Relaxed structures from a DFT study of these cases:
- an O vacancy with added 2 H near the interface of orthorhombic Hf0.5Zr0.5O2(100) on amorphous SiO2
- an O vacancy near the interface of orthorhombic Hf0.5Zr0.5O2(100) on amorphous SiO2

They can include metastable forms and reference structures, such as a clean host or a free molecule. Learned potentials proposed many of the starting structures, and made any amorphous part.

A periodic cell (H2Hf25O173Si37Zr25, charge +2), relaxed in r2SCAN:
262
Lattice="11.3069 0 0 0.0483 11.343 0 0 0 25.8547" pbc="T T T"
O 11.178 10.291 0.012
O 6.729 1.087 0.122
O 2.86 6.033 0.103
O 4.937 7.685 0.221
O 9.303 1.891 0.262
O 0.344 6.797 0.273
O 7.26 8.863 0.263
O 4.874 4.135 0.376
O 2.434 10.944 0.35
Zr 2.416 1.854 0.933
Zr 9.11 4.128 0.914
Hf 1.092 4.995 0.913
Hf 3.549 9.327 1.035
Zr 11.287 8.619 1.157
Zr 6.826 10.724 1.247
Hf 5.911 2.792 1.32
Zr 4.629 5.862 1.252
Hf 10.462 0.622 1.412
Hf 8.225 7.408 1.38
O 8.792 10.753 1.729
O 4.25 1.613 1.763
O 10.914 3.713 1.811
O 6.58 6.211 1.838
O 1.856 8.462 1.857
O 0.927 1.107 2.449
O 7.68 3.339 2.399
O 2.024 3.423 2.436
O 5.32 10.106 2.391
O 9.908 7.943 2.537
O 3.188 5.602 2.621
O 8.886 5.624 2.578
O 6.486 1.045 2.718
O 4.153 7.938 2.653
O 11.037 10.248 2.669
O 0.69 6.153 2.922
O 5.279 4.041 2.989
O 7.483 8.671 2.972
O 3.005 10.749 3.015
O 9.783 1.641 3.092
Zr 4.598 0.531 3.593
Zr 0.256 2.873 3.592
Zr 7.044 5.133 3.621
Zr 2.409 7.346 3.589
Zr 9.257 9.714 3.691
Hf 5.641 8.607 3.94
Hf 7.948 1.832 3.987
Hf 3.422 4.099 3.987
Hf 10.295 6.322 3.994
Hf 1.252 10.905 3.959
O 3.485 2.005 4.452
O 10.33 4.261 4.516
O 5.817 6.546 4.468
O 1.243 8.816 4.491
O 8.079 11.12 4.507
O 0.503 1.303 5.032
O 7.295 3.572 5.044
O 9.566 8.11 5.044
O 5.055 10.355 5.017
O 2.749 5.831 5.099
O 1.667 3.581 5.231
O 8.456 5.85 5.227
O 6.16 1.317 5.309
O 3.942 8.1 5.272
O 10.703 10.405 5.255
O 4.682 4.27 5.712
O 0.175 6.543 5.722
O 6.953 8.831 5.675
O 2.463 11.101 5.719
O 9.162 2.035 5.751
Zr 0.067 8.657 6.242
Zr 2.31 1.823 6.259
Zr 9.107 4.102 6.274
Zr 4.565 6.358 6.261
Zr 6.839 10.909 6.262
Hf 10.366 0.647 6.581
Hf 5.871 2.894 6.625
Hf 1.362 5.16 6.642
Hf 8.105 7.451 6.57
Hf 3.646 9.698 6.598
O 6.416 6.262 7.136
O 1.92 8.56 7.123
O 8.672 10.861 7.149
O 4.128 1.789 7.2
O 10.935 4.013 7.201
O 0.818 1.162 7.625
O 9.869 7.996 7.632
O 5.388 10.257 7.649
O 7.626 3.46 7.716
O 3.138 5.677 7.676
O 11.038 10.249 7.824
O 1.993 3.409 7.926
O 8.783 5.706 7.869
O 4.263 8.01 7.907
O 6.521 1.183 7.951
O 7.483 8.58 8.35
O 9.76 1.787 8.424
O 5.275 3.968 8.433
O 0.747 6.305 8.373
O 3.041 10.834 8.382
Zr 4.733 0.64 8.941
Zr 0.184 2.876 8.917
Zr 6.94 5.258 8.91
Zr 2.479 7.486 8.857
Zr 9.192 9.792 8.868
Hf 10.172 6.529 9.159
Hf 1.195 10.889 9.151
Hf 7.911 1.944 9.309
Hf 3.477 3.99 9.294
Hf 5.686 8.707 9.315
O 1.206 8.837 9.662
O 5.663 6.612 9.761
O 8.223 11.298 9.937
O 3.529 1.943 10.01
O 10.568 4.481 9.992
O 0.582 1.256 10.2
O 2.742 5.803 10.206
O 9.53 8.225 10.232
O 5.137 10.474 10.255
O 7.339 3.733 10.419
O 8.444 5.981 10.416
O 10.672 10.456 10.361
O 6.198 1.487 10.613
O 1.658 3.481 10.564
O 3.865 8.197 10.673
O 11.268 6.709 11.007
O 6.962 8.937 11.01
O 9.231 2.28 11.108
O 4.619 4.274 11.092
O 2.219 10.894 11.158
Hf 1.133 5.229 11.391
Zr 0.078 8.772 11.439
Zr 9.085 4.308 11.509
Zr 4.413 6.359 11.509
Zr 2.161 1.599 11.588
Hf 10.009 0.503 11.678
Zr 6.726 10.968 11.672
Hf 8.175 7.554 11.866
Hf 5.999 3.032 12.068
O 6.375 6.245 12.191
O 1.728 8.371 12.349
Hf 3.279 9.572 12.309
O 11.006 4.141 12.626
O 8.465 11.166 12.559
O 0.291 1.437 12.811
O 2.405 5.895 12.83
O 9.824 8.246 12.877
O 3.435 0.936 13.031
O 8.834 5.798 13.018
O 10.934 10.398 12.992
O 6.064 1.222 13.102
O 5.144 10.329 13.109
O 7.612 3.721 13.232
O 2.029 3.296 13.413
O 4.544 7.399 13.366
H 0.482 0.758 13.481
O 4.698 3.368 13.56
O 7.217 8.154 13.594
Si 6.097 7.03 13.657
Si 4.794 0.455 13.802
Si 0.549 3.802 13.936
Si 10.248 9.332 14.02
Si 7.932 5.059 14.179
O 2.692 9.82 14.245
Si 3.392 3.523 14.42
Si 2.238 6.006 14.48
O 0.807 5.176 14.734
O 6.584 5.84 14.686
H 11.202 2.74 14.844
O 0.203 8.771 14.847
O 3.351 5 15.07
O 9.094 9.659 15.1
Si 1.782 8.924 15.209
O 2.295 7.381 15.261
O 4.784 0.641 15.429
O 2.982 2.436 15.549
O 8.891 4.92 15.484
O 0.406 0.35 15.909
Si 11.2 1.8 16.295
Si 4.194 1.806 16.423
O 9.438 7.397 16.423
O 9.622 1.825 16.457
O 5.203 3.082 16.577
Si 9.108 8.987 16.592
O 1.695 9.57 16.727
Si 9.431 5.817 16.754
Si 0.463 10.519 17.142
O 0.706 2.844 17.162
O 10.87 5.183 17.165
O 10.347 9.76 17.335
O 7.598 3.089 17.44
O 7.698 9.19 17.389
Si 6.109 3.548 17.836
O 3.702 1.4 17.914
Si 8.851 2.22 17.864
Si 11.219 3.936 18.129
O 8.612 5.561 18.097
O 6.1 5.123 18.222
O 0.569 0.171 18.428
O 8.436 0.862 18.593
O 9.936 3.103 18.687
Si 7.05 8.942 18.885
Si 7.344 5.828 19.036
O 5.638 2.667 19.101
O 5.451 9.074 19.208
O 0.859 4.34 19.329
O 7.331 7.408 19.261
Si 4.283 1.831 19.395
O 1.387 6.925 19.66
O 0.762 9.448 19.809
O 7.794 9.992 19.863
Si 8.535 0.042 19.992
Si 0.345 10.985 19.964
O 4.677 0.489 20.167
O 10.111 11.095 20.343
O 3.345 2.689 20.415
Si 1.278 5.478 20.381
O 7.535 5.112 20.462
Si 1.59 8.282 20.525
O 3.138 8.733 20.541
Si 4.745 8.799 20.666
O 2.728 5.151 20.968
O 1.116 0.454 21.07
O 7.961 0.98 21.146
O 5.161 4.357 21.215
O 5.285 7.438 21.358
Si 3.644 3.933 21.456
O 0.228 5.57 21.611
Si 6.65 4.639 21.733
O 5.162 9.937 21.747
Si 4.728 0.152 21.757
O 0.907 8.06 21.986
O 7.303 3.285 22.292
O 3.31 0.385 22.435
Si 7.278 1.686 22.402
Si 1.739 0.665 22.544
O 5.781 1.099 22.532
Si 0.417 6.706 22.766
O 6.544 5.771 22.886
Si 5.516 7.025 22.912
O 3.437 3.699 23.05
O 1.45 2.155 23.109
O 4.12 6.708 23.646
O 10.376 6.78 23.644
O 1.203 10.954 23.641
O 8.127 1.371 23.751
O 1.622 6.346 23.761
O 6.216 8.229 23.76
Si 2.539 2.871 24.12
Si 2.834 6.996 24.623
O 3.324 1.751 24.964
O 2.673 8.521 25.138
Si 7.936 1.909 25.243
Si 10.184 6.457 25.238
Si 5.887 8.702 25.248
Si 1.127 11.124 25.232
O 1.874 3.605 25.464
O 10.686 4.811 25.494
O 7.444 3.415 25.597
O 5.213 10.132 25.616
O 0.586 1.249 25.765
O 8.638 5.91 25.802
O 9.677 8 25.834

A periodic cell (H2Hf25O173Si37Zr25), relaxed in r2SCAN:
262
Lattice="11.3069 0 0 0.0483 11.343 0 0 0 25.8547" pbc="T T T"
O 11.187 10.267 0.034
O 6.735 1.05 0.133
O 2.86 6.003 0.143
O 9.309 1.844 0.237
O 4.92 7.659 0.227
O 0.334 6.768 0.302
O 7.252 8.833 0.259
O 4.889 4.112 0.381
O 2.447 10.924 0.38
Zr 9.111 4.098 0.924
Hf 1.087 4.965 0.942
Zr 2.426 1.838 0.951
Hf 3.55 9.307 1.081
Zr 11.299 8.596 1.178
Hf 5.922 2.767 1.334
Zr 4.641 5.834 1.275
Zr 6.842 10.694 1.274
Hf 10.469 0.605 1.432
Hf 8.233 7.391 1.396
O 8.806 10.729 1.736
O 4.263 1.589 1.768
O 10.915 3.668 1.812
O 6.59 6.198 1.843
O 1.858 8.437 1.888
O 7.696 3.313 2.403
O 2.034 3.412 2.431
O 5.333 10.083 2.413
O 0.945 1.087 2.463
O 8.897 5.606 2.577
O 9.921 7.921 2.553
O 6.496 1.022 2.733
O 3.216 5.586 2.652
O 4.162 7.925 2.672
O 11.047 10.232 2.688
O 0.706 6.114 2.926
O 5.3 4.023 2.985
O 7.498 8.664 2.971
O 3.021 10.72 3.024
O 9.792 1.615 3.1
Zr 4.612 0.509 3.62
Zr 0.273 2.853 3.614
Zr 7.066 5.116 3.638
Zr 2.427 7.329 3.627
Zr 9.281 9.693 3.725
Hf 7.963 1.81 4.014
Hf 3.446 4.082 4.011
Hf 10.313 6.301 4.012
Hf 5.662 8.593 3.969
Hf 1.267 10.886 3.988
O 3.508 1.99 4.451
O 10.336 4.239 4.501
O 5.836 6.531 4.461
O 1.262 8.802 4.505
O 8.101 11.099 4.519
O 0.52 1.29 5.045
O 7.312 3.557 5.046
O 5.078 10.344 5.038
O 2.776 5.817 5.116
O 9.588 8.097 5.063
O 1.688 3.566 5.213
O 8.484 5.834 5.228
O 6.197 1.296 5.329
O 3.964 8.088 5.279
O 10.732 10.387 5.285
O 4.706 4.255 5.706
O 0.205 6.531 5.706
O 6.978 8.814 5.682
O 2.488 11.089 5.723
O 9.182 2.013 5.757
Zr 2.324 1.817 6.288
Zr 9.122 4.086 6.295
Zr 4.602 6.353 6.287
Zr 0.094 8.642 6.29
Zr 6.871 10.893 6.3
Hf 10.387 0.634 6.629
Hf 1.393 5.149 6.647
Hf 8.151 7.438 6.605
Hf 3.665 9.692 6.628
Hf 5.886 2.88 6.654
O 6.457 6.245 7.114
O 1.95 8.548 7.13
O 4.155 1.759 7.189
O 10.965 3.993 7.15
O 8.707 10.829 7.17
O 0.847 1.154 7.639
O 7.65 3.446 7.716
O 3.172 5.671 7.683
O 9.921 7.965 7.661
O 5.418 10.249 7.67
O 2.021 3.409 7.889
O 8.806 5.709 7.873
O 4.301 7.995 7.888
O 11.074 10.243 7.868
O 6.537 1.18 7.982
O 0.778 6.276 8.343
O 7.538 8.581 8.338
O 9.771 1.759 8.423
O 5.285 3.982 8.408
O 3.068 10.829 8.392
Zr 0.187 2.901 8.923
Zr 6.987 5.235 8.923
Zr 2.519 7.463 8.891
Zr 9.246 9.758 8.911
Zr 4.743 0.666 8.995
Hf 10.253 6.431 9.219
Hf 1.245 10.897 9.23
Hf 3.477 4.04 9.295
Hf 5.727 8.736 9.296
Hf 7.939 1.935 9.355
O 5.745 6.638 9.699
O 1.252 8.82 9.681
O 10.31 4.363 9.825
O 8.262 11.285 9.941
O 3.519 2.005 9.978
O 0.579 1.285 10.205
O 2.793 5.823 10.229
O 9.636 8.162 10.262
O 5.178 10.477 10.272
O 7.317 3.722 10.412
O 10.724 10.406 10.412
O 1.585 3.587 10.487
O 8.452 5.989 10.476
O 6.192 1.476 10.634
O 3.9 8.228 10.568
O 0.129 6.564 11.016
O 7.05 8.961 10.966
O 4.669 4.319 11.056
O 9.179 2.232 11.176
O 2.29 10.914 11.164
Zr 4.516 6.441 11.436
Zr 9.067 4.283 11.532
Zr 0.165 8.679 11.471
Zr 2.147 1.734 11.625
Hf 10.072 0.469 11.715
Hf 1.367 5.159 11.745
Zr 6.774 10.992 11.695
Hf 8.259 7.591 11.871
Hf 5.942 3.075 12.119
O 6.437 6.412 12.187
Hf 3.356 9.593 12.331
O 1.832 8.331 12.381
O 10.903 4.229 12.534
O 8.511 11.121 12.576
O 0.371 1.347 12.736
O 2.955 5.991 12.791
O 9.931 8.168 12.924
O 3.536 1.092 12.972
O 2.17 3.454 12.994
O 10.977 10.337 13.016
O 5.176 10.438 13.122
O 6.152 1.294 13.15
O 8.833 5.829 13.162
O 4.639 7.789 13.193
O 7.482 3.85 13.256
H 0.561 0.859 13.549
O 4.721 3.531 13.643
Si 6.121 7.293 13.593
O 7.318 8.328 13.566
Si 4.837 0.57 13.801
O 0.807 5.912 13.853
Si 10.948 4.709 14.146
Si 10.338 9.276 14.065
Si 3.232 3.578 14.241
Si 7.754 5.175 14.234
O 2.689 9.964 14.226
Si 2.375 6.23 14.319
O 6.431 6.069 14.643
H 0.054 2.328 14.69
O 0.305 8.722 14.883
O 2.955 4.954 15.092
O 2.55 7.525 15.221
Si 1.87 9.016 15.23
O 9.19 9.592 15.159
O 4.787 0.752 15.425
O 2.908 2.454 15.382
O 8.485 5 15.674
O 0.294 0.244 15.983
Si 11.143 1.799 16.021
Si 4.098 1.934 16.342
O 9.548 1.813 16.363
O 9.437 7.343 16.501
O 5.089 3.214 16.591
Si 9.165 8.942 16.657
Si 9.329 5.77 16.846
O 1.754 9.589 16.767
O 0.611 2.724 17.114
O 10.775 5.072 17.096
Si 0.479 10.504 17.197
O 7.518 3.028 17.432
O 7.734 9.158 17.434
O 10.403 9.658 17.439
O 3.607 1.489 17.838
Si 8.806 2.151 17.762
Si 6.064 3.563 17.834
Si 11.153 3.802 18.053
O 6.13 5.132 18.269
O 8.67 5.55 18.283
O 0.64 0.079 18.522
O 8.377 0.796 18.518
O 9.852 3.023 18.651
Si 7.039 8.925 18.907
O 5.556 2.685 19.093
Si 7.345 5.821 19.132
O 5.421 9.009 19.167
Si 4.195 1.844 19.328
O 0.751 4.277 19.283
O 7.335 7.408 19.342
O 1.242 6.862 19.651
O 7.693 10.023 19.9
Si 8.478 0.06 19.951
O 0.645 9.376 19.967
Si 0.288 10.933 20.015
O 4.579 0.479 20.083
Si 1.169 5.398 20.343
O 10.04 11.08 20.323
O 3.278 2.67 20.399
O 3.087 8.618 20.438
Si 1.533 8.189 20.537
O 7.484 5.117 20.567
Si 4.684 8.739 20.608
O 2.642 5.116 20.919
O 1.013 0.423 21.14
O 7.948 1.059 21.089
O 5.083 4.365 21.22
Si 3.568 3.915 21.433
O 5.241 7.413 21.359
O 0.181 5.471 21.634
Si 4.658 0.132 21.669
O 5.044 9.908 21.673
Si 6.558 4.626 21.791
O 0.977 7.927 22.041
O 3.271 0.406 22.396
Si 7.231 1.664 22.378
O 7.183 3.266 22.363
O 5.754 1.021 22.453
Si 1.699 0.643 22.571
Si 0.417 6.593 22.796
O 6.442 5.752 22.948
Si 5.447 7.031 22.924
O 3.366 3.684 23.03
O 1.399 2.126 23.15
O 4.043 6.732 23.643
O 8.076 1.332 23.732
O 10.368 6.732 23.659
O 1.227 10.912 23.677
O 1.587 6.228 23.834
O 6.158 8.24 23.756
Si 2.509 2.849 24.13
Si 2.784 6.963 24.665
O 3.317 1.735 24.96
Si 7.932 1.87 25.234
O 2.613 8.486 25.182
Si 10.182 6.43 25.259
Si 5.867 8.686 25.264
Si 1.142 11.095 25.265
O 1.869 3.581 25.482
O 10.684 4.783 25.509
O 7.452 3.378 25.597
O 5.197 10.11 25.647
O 0.598 1.223 25.784
O 8.637 5.886 25.814
O 9.68 7.979 25.846

A periodic cell (H2Hf25O173Si37Zr25), relaxed in r2SCAN:
262
Lattice="11.3069 0 0 0.0483 11.343 0 0 0 25.8547" pbc="T T T"
O 11.194 10.263 0.022
O 6.741 1.055 0.121
O 2.872 6.007 0.114
O 4.939 7.66 0.235
O 9.309 1.858 0.256
O 0.356 6.774 0.282
O 7.263 8.841 0.273
O 4.884 4.115 0.391
O 2.447 10.925 0.373
Zr 9.114 4.103 0.935
Zr 2.417 1.835 0.958
Hf 1.099 4.976 0.954
Hf 3.55 9.304 1.075
Zr 11.291 8.592 1.175
Hf 5.913 2.767 1.338
Zr 4.631 5.838 1.281
Zr 6.83 10.704 1.276
Hf 10.461 0.599 1.433
Hf 8.229 7.38 1.392
O 8.796 10.728 1.737
O 4.253 1.585 1.776
O 10.917 3.676 1.823
O 6.586 6.184 1.847
O 1.856 8.432 1.875
O 7.679 3.31 2.414
O 5.321 10.075 2.413
O 0.928 1.076 2.466
O 2.02 3.393 2.453
O 9.909 7.914 2.547
O 3.177 5.569 2.635
O 8.888 5.595 2.583
O 6.482 1.019 2.73
O 4.153 7.904 2.667
O 11.033 10.221 2.683
O 0.685 6.116 2.927
O 5.276 4.018 2.998
O 7.485 8.644 2.978
O 3.004 10.712 3.029
O 9.776 1.612 3.103
Zr 4.595 0.503 3.625
Zr 0.251 2.841 3.623
Zr 7.047 5.105 3.647
Zr 2.414 7.319 3.626
Zr 9.261 9.682 3.723
Hf 7.941 1.804 4.02
Hf 3.42 4.068 4.017
Hf 10.294 6.288 4.018
Hf 5.646 8.579 3.968
Hf 1.247 10.871 3.988
O 3.477 1.975 4.458
O 10.323 4.226 4.523
O 5.81 6.514 4.47
O 1.235 8.781 4.501
O 8.073 11.088 4.515
O 0.492 1.272 5.047
O 5.05 10.326 5.036
O 7.285 3.545 5.061
O 2.744 5.8 5.12
O 9.562 8.077 5.057
O 8.46 5.815 5.231
O 6.161 1.288 5.327
O 1.667 3.545 5.251
O 3.933 8.069 5.273
O 10.706 10.371 5.279
O 4.67 4.239 5.722
O 0.176 6.506 5.724
O 6.95 8.797 5.683
O 2.457 11.07 5.729
O 9.153 1.999 5.767
Zr 2.289 1.79 6.303
Zr 9.092 4.069 6.313
Zr 4.561 6.331 6.296
Zr 0.06 8.619 6.287
Zr 6.835 10.881 6.296
Hf 10.355 0.618 6.628
Hf 8.109 7.411 6.603
Hf 3.631 9.663 6.627
Hf 5.843 2.866 6.673
Hf 1.347 5.122 6.676
O 6.418 6.212 7.122
O 1.91 8.533 7.141
O 4.117 1.73 7.192
O 10.928 3.964 7.193
O 8.672 10.81 7.157
O 0.813 1.122 7.641
O 7.606 3.424 7.74
O 3.126 5.644 7.708
O 9.877 7.939 7.653
O 5.383 10.223 7.666
O 8.77 5.673 7.873
O 4.257 7.964 7.881
O 11.027 10.211 7.851
O 6.502 1.156 7.973
O 1.965 3.388 7.976
O 7.493 8.541 8.336
O 9.745 1.74 8.441
O 5.218 3.937 8.445
O 0.73 6.254 8.368
O 3.036 10.801 8.394
Zr 6.925 5.211 8.945
Zr 2.484 7.417 8.909
Zr 9.188 9.735 8.9
Zr 4.72 0.638 8.982
Zr 0.158 2.87 8.988
Hf 10.191 6.412 9.214
Hf 1.197 10.832 9.185
Hf 5.679 8.691 9.299
Hf 7.904 1.914 9.364
Hf 3.404 4.031 9.38
O 5.665 6.592 9.703
O 1.192 8.772 9.675
O 10.315 4.341 9.893
O 8.176 11.25 9.896
O 3.478 1.958 9.996
O 0.571 1.208 10.191
O 9.592 8.147 10.249
O 2.694 5.808 10.29
O 5.132 10.451 10.262
O 8.4 5.965 10.438
O 10.672 10.389 10.389
O 7.292 3.7 10.463
O 6.145 1.463 10.638
O 3.864 8.195 10.571
O 1.573 3.53 10.705
O 6.983 8.925 10.948
O 4.635 4.287 11.079
O 11.287 6.523 11.076
O 9.142 2.18 11.161
O 2.253 10.855 11.169
Zr 4.419 6.398 11.482
Zr 0.117 8.662 11.471
Zr 2.16 1.577 11.583
Zr 9.047 4.262 11.555
Hf 10.058 0.438 11.72
Zr 6.729 10.951 11.663
Hf 8.22 7.566 11.856
Hf 1.178 5.225 11.952
Hf 5.907 3.061 12.139
O 6.357 6.382 12.184
O 1.806 8.24 12.332
Hf 3.336 9.508 12.345
O 8.495 10.984 12.494
O 0.297 1.476 12.739
O 10.805 3.918 12.734
O 2.951 5.838 12.878
O 9.873 8.204 12.907
O 3.515 1.071 12.996
O 8.769 5.833 13.023
O 11.011 10.336 12.966
O 5.15 10.408 13.105
O 6.133 1.273 13.159
O 4.59 7.755 13.222
O 7.449 3.834 13.282
O 1.885 3.311 13.375
O 7.27 8.307 13.545
O 4.569 3.498 13.617
Si 6.088 7.256 13.595
Si 0.279 2.815 13.667
Si 4.824 0.529 13.804
H 8.819 1.257 13.936
H 8.982 1.984 13.95
O 0.765 5.871 13.866
Si 10.315 9.312 14.026
Si 7.809 5.191 14.186
O 2.667 9.906 14.196
Si 3.199 3.579 14.429
Si 2.248 6.179 14.388
O 6.481 6.054 14.655
O 0.257 8.753 14.871
O 9.16 9.7 15.091
O 2.917 4.956 15.229
Si 1.825 9.002 15.226
O 2.487 7.51 15.255
O 4.809 0.685 15.434
O 2.953 2.405 15.516
O 8.708 5.043 15.524
O 0.348 0.435 15.906
Si 11.211 1.997 15.89
O 9.637 1.983 16.32
Si 4.186 1.862 16.397
O 9.447 7.468 16.449
O 5.187 3.145 16.581
Si 9.156 9.064 16.597
Si 9.423 5.881 16.734
O 1.712 9.695 16.714
O 0.701 2.899 16.985
O 10.88 5.223 17.004
Si 0.472 10.668 17.115
O 7.607 3.1 17.444
O 7.723 9.261 17.374
O 10.379 9.84 17.35
Si 8.933 2.272 17.753
Si 6.132 3.583 17.824
O 3.717 1.443 17.899
Si 11.267 3.963 17.964
O 8.7 5.62 18.142
O 6.161 5.167 18.204
O 0.641 0.197 18.474
O 8.547 0.909 18.519
O 9.985 3.174 18.598
Si 7.078 9 18.866
Si 7.395 5.878 19.03
O 5.634 2.729 19.104
O 0.884 4.412 19.189
O 7.369 7.465 19.248
O 5.473 9.097 19.198
Si 4.293 1.866 19.375
O 1.41 6.953 19.654
O 7.792 10.085 19.83
Si 8.575 0.12 19.932
O 0.742 9.452 19.884
Si 0.364 11.004 19.972
O 4.691 0.517 20.141
Si 1.275 5.481 20.314
O 3.356 2.693 20.426
O 10.126 11.132 20.351
O 7.53 5.175 20.472
Si 1.606 8.291 20.545
O 3.154 8.758 20.541
Si 4.762 8.824 20.653
O 2.709 5.138 20.946
O 1.125 0.456 21.105
O 7.988 1.072 21.083
O 5.151 4.39 21.236
O 5.293 7.465 21.36
Si 3.636 3.942 21.46
O 0.234 5.557 21.565
Si 4.747 0.181 21.729
Si 6.648 4.678 21.73
O 5.183 9.967 21.728
O 0.957 8.021 22.016
O 7.311 3.329 22.291
O 3.339 0.408 22.434
Si 7.304 1.727 22.366
O 5.811 1.126 22.493
Si 1.762 0.66 22.565
Si 0.441 6.656 22.758
O 6.543 5.8 22.894
Si 5.507 7.047 22.915
O 1.457 2.144 23.142
O 3.424 3.703 23.056
O 4.111 6.716 23.64
O 10.4 6.73 23.645
O 8.13 1.392 23.73
O 1.248 10.937 23.663
O 1.632 6.287 23.771
O 6.199 8.249 23.77
Si 2.549 2.866 24.143
Si 2.83 6.971 24.637
O 3.341 1.746 24.982
Si 7.94 1.887 25.24
Si 10.2 6.427 25.246
O 2.665 8.493 25.158
Si 5.882 8.689 25.273
Si 1.144 11.1 25.254
O 1.882 3.588 25.492
O 10.696 4.785 25.519
O 7.448 3.389 25.611
O 5.208 10.114 25.648
O 0.595 1.224 25.781
O 8.648 5.883 25.808
O 9.687 7.97 25.838
